According to optB86b-vdW, CoNi₂Y₃ [P4/mmm] has a DOS within ~0.2 eV of EF of 0.640 states/eV per atom, a spin polarization near the Fermi level of 0.65 % and a maximum site-projected spin moment of 0.741 μB.

According to DFT (LDA), In3SbSe2 [I4/mmm] has a DOS within ~0.2 eV of EF of 0.336 states/eV per atom.